crystal  space group  case  theory  volume [Å³/atom]
Al<sub>4</sub>AsPSb<sub>2</sub>  Cm  biaxially strained by +2% in the (100) plane  GGA-PBEsol  26.1